DFT results

With hybrid DFT (HSE06), we obtain for Ti2Pt2NiCuAl2 (space group P-4m2) (-1% uniaxial strain along [001]) a V/N of 14.1 A^3/atom.

Calculations on Cr7Ge (space group Pm-3) (-1% biaxial strain in the (001) plane) with DFT (PBEsol) yield a V/N of 11.3 A^3/atom.

With DFT (PBEsol), we obtain for ordered CuIn0.5Ga0.5O2 (space group P-6m2) a V/N of 12.3 A^3/atom.

With DFT (r2SCAN), we obtain for Cu4ZrS4 (space group I-42m) a V/N of 18.4 A^3/atom.

Calculations on MgZrZn (space group P4/nmm) with HISS+SOC yield a V/N of 19.9 A^3/atom.

With DFT (r2SCAN), we obtain for Ru5Ni (space group P-6m2) (+3.6% uniaxial strain along [1-100]) a V/N of 13.3 A^3/atom.

With hybrid DFT (HSE06), we obtain for Ir2ZnGa (space group P4/mmm) a V/N of 13.6 A^3/atom.

With SevenNet-l3i5+D3(BJ) (machine-learned potential), we obtain for Ca4MgTe2S3 (space group Imm2) a V/N of 24.9 A^3/atom.